Formula & System & Functional & Remark & Result \\
\hline
threefold-coordinated Si with two O and one Si neighbours and an unpaired dangling bond, near the SiO₂/Si(111) interface & 1.4 Å into the amorphous SiO2 from interface 1, total charge 0, reaction: Si-H + HF → Si-F + H2 & HISS & one path at one site in one model; an end point may not be fully relaxed; the products have a lower arrangement; not checked against measurements & back-reaction barrier, Eb,rev 2.10 eV; energy of reaction (final minus initial state) -0.93 eV \\
vacant O site near the boundary between a nitrided SiO₂ film and the polar faces of the 4H polytype of SiC & 0.6 Å into the amorphous SiO2 from interface 2, the C face, (000-1), of 4H-SiC against nitrided SiO2, total charge 0, reaction: Si-C + H2O → Si-OH + H-C & HISS & one path at one site in one model; an end point may not be fully relaxed; may include a change elsewhere in the stack; not checked against measurements & back-reaction barrier, Eb,rev 2.21 eV \\
Ga dangling bond back-bonded to three N atoms near the interface of SiO₂ on the polar faces of Al₀.₂₅Ga₀.₇₅N & 0.6 Å into the Al0.25Ga0.75N from interface 1, the metal face, (0001), of Al0.25Ga0.75N against SiO2, total charge 0, reaction: among the atoms of Ga-H + HCl, a step that breaks Ga-O, Ga-H and Cl-H and forms Al-Cl and H-H & r2SCAN+rVV10 & one path at one site in one model; a more direct path may be much lower; an end point may not be fully relaxed; may include a change elsewhere in the stack; more than one step, with one saddle converged; the path dips below its end; not checked against measurements & back-reaction barrier, Eb,rev 1.35 eV \\
Ta(110) clean surface & reaction F* + SiF3* → SiF4 (ligand's removal by a reducing agent's fragment; following SiF4 → SiF3* + F*; the grafted Si is bonded to three Ta of the surface), A = 1.23 nm² per surface cell & r2SCAN+rVV10 & not checked against measurements; other bonds change too & Eb,rev referenced to the adsorbed products 1.05 eV \\
GaN(0001) with every outermost Ga singly capped (NH₂:NH₃ = 3:1) & etch step *Ga + *NH2 + HF(g) + HF(g) → *Ga-F + HF(g) + NH3(g) (HF turning NH2 into NH3, with a second HF as the proton's relay), surface area of 1.05 nm² per cell & rev-vdW-DF2//r2SCAN+rVV10 & not checked against measurements; a barrierless path may exist; a higher saddle may lie on the way; the polar slab has an unscreened field; the saddle covers only a later part of the step; the saddle covers only part of the step & reverse barrier height referenced to the adsorbed products 0.16 eV \\
β-Si₃N₄(0001) bearing 6.0 NH₂ groups and 6.0 NH groups per nm² & reaction N-H* + SiH2Cl2 → N-SiH2Cl* + HCl (first ligand exchange), A = 1.50 nm² per surface cell & HSE06-D3(BJ)//r2SCAN+rVV10 & r2SCAN+rVV10 missed its lab check on barriers; the saddle may be that of another motion & reverse activation barrier, largest minimum-to-saddle rise 0.45 eV \\
wurtzite-structure ZnO(101̄0) fluorinated with 11.9 F/nm² & etch step *ZnF + *O + HF(g) + HF(g) → *ZnF-F + *O-H + HF(g), where F is shared with Zn and Zn (HF splitting its H-F bond over ZnF and O, with a second HF as the proton's relay), initial Zn coordination: O at 1.88, O at 1.93, O at 1.99, F at 2.05 Å, lateral cell area 1.34 nm² & RPBE//r2SCAN+rVV10 & not checked against measurements; a barrierless path may exist; a higher saddle may lie on the way; the saddle covers only a later part of the step; the saddle covers only part of the step; the saddle may be that of another motion; the surface is metastable, as it has a lower form & reverse activation barrier with respect to the adsorbed final state -0.15 eV \\
LiF(100) & ligand transfer F* + BFCl2 → Cl* + BF2Cl, which hands Cl to a top Li atom (originally bonded to 5 F), 1.18 nm² cell & HSE06-D3(BJ)//r2SCAN+rVV10 & r2SCAN+rVV10 missed its lab check on barriers; a higher saddle may lie on the way; a lower path may exist; the saddle covers only a later part of the step; the saddle covers only part of the step & reverse barrier height referenced to the adsorbed products 0.32 eV \\
dimer-reconstructed Ge(100)-(2×1) surface with each dimer atom capped by one Br & etch step (*Ge)2(*GeBr)GeBr + F(g) → (*Ge)2GeBrF + *GeBr• (F• breaking the Ge-Ge dimer bond), surface area of 1.28 nm² per cell & HSE06-D3(BJ)//r2SCAN+rVV10 & this method missed its lab check on barriers; a barrierless path may exist; any barrier to the etchant's arrival is left out; its electronic state is in doubt; semilocal DFT tends to lower or remove radicals' barriers; the saddle covers only a later part of the step; the saddle covers only part of the step & transition-state energy relative to the final state, ETS − EFS 0.26 eV \\
nitrogen vacancy near the interface of (0001)-oriented GaN with HfO₂ & 0.9 Å into the GaN from interface 2, the N face, (000-1), of GaN against HfO2, total charge +2, reaction: H in the N vacancy → the vacancy + H on a nearby anion & HISS & one path at one site in one model; the products have a lower arrangement; not checked against measurements & back-reaction barrier, Eb,rev 1.25 eV; energy of reaction (final minus initial state) 1.14 eV \\
Si-centred dangling bond with three O neighbours near the interface between nitrided SiO₂ and Si₀.₇₅Ge₀.₂₅(110) strained to Si & 6.1 Å into the amorphous SiO2 from interface 1, total charge 0, reaction: Si• + HF → Si-F + H & RPBE & one path at one site in one model; the released atom ends up bonded, not free; not checked against measurements & back-reaction barrier, Eb,rev 2.40 eV \\
NH₂/OH/NH-terminated a-Si₂N₂O (1.7, 3.4 and 3.4 groups/nm², respectively) & etch step (*N)(*O)2Si(NH2) + HF(g) + NH3(g) → (*N)(*O)SiF(NH2) + *OH + NH3(g) (HF breaking the Si-O back bond, with NH3 as the proton's relay), at the silicon atom that originally has 1.63 and 1.64 Å Si-O bonds and 1.71 and 1.72 Å Si-N bonds, losing the 1.63 Å bond, 1.18 nm² per cell & RPBE//r2SCAN+rVV10 & r2SCAN+rVV10 missed its lab check on barriers; a higher saddle may lie on the way; its edge-sharing tetrahedra may be unusually reactive; one patch of a glass that a learned potential made; one site of one small amorphous model; the saddle covers only a later part of the step; the saddle covers only part of the step; the surface is metastable, as it has a lower form & reverse activation barrier with respect to the adsorbed final state 0.79 eV \\
(001) SnF₄ & ligand transfer F* + Sn(acac)2 → acac* + SnF(acac), which hands acac to a top Sn atom (originally bonded to 6 F), surface area of 1.65 nm² per cell & HSE06-D3(BJ)//r2SCAN+rVV10 & r2SCAN+rVV10 missed its lab check on barriers; a higher saddle may lie on the way; the saddle covers only a later part of the step; the saddle covers only part of the step & reverse barrier height referenced to the adsorbed products 0.21 eV \\
oxygen vacancy near the a-La₂O₃/a-SiO₂ interface & 1.2 Å into the amorphous SiO2 from interface 1, total charge +1, reaction: Si-H-Si → Si-Si + H on a nearby anion & r2SCAN meta-GGA & one path at one site in one model; an end point may not be fully relaxed; the path dips below its end; the products have a lower arrangement; not checked against measurements & back-reaction barrier, Eb,rev 1.71 eV; energy of reaction (final minus initial state) 0.27 eV \\
clean (111)B surface of InAs with 2×2 reconstruction & reaction Al(CH3)3(g) → Al(CH3)2* + CH3* (dissociative adsorption) at two atoms of one trimer (bare As and bare As), A = 1.92 nm² per surface cell & ωB97M-V//r2SCAN+rVV10 & r2SCAN+rVV10 missed its lab check on barriers; other bonds change too & reverse barrier height Eb,rev 0.19 eV \\
Si dangling bond back-bonded to two Si and one O near the HfSiO₄/Si(001) interface & 0.7 Å into the Si from interface 1, the upper (001) face of Si against HfSiO4, total charge 0, reaction: Si• + H2O → Si-OH + H & HISS & one path at one site in one model; the released atom ends up bonded, not free; more than one step, with one saddle converged; not checked against measurements & back-reaction barrier, Eb,rev 1.20 eV \\